Calculated properties

A Na_C center in 3C-carborundum in F-43m (1E20 defects/cm3 of charge +3, Na relaxes away from the ideal site, phonon scattering by carriers not included) was studied in r2SCAN + T-matrix and Boltzmann transport (remark: this method missed its lab check on dopants that give free carriers; the defect's scattering is probably a little low; rough, as an atom is too loosely held to be harmonic), where its lattice thermal conductivity reduction at 300 K equals 74 % and its thermal resistivity increment ΔW (300 K) equals 5.6 m K/kW.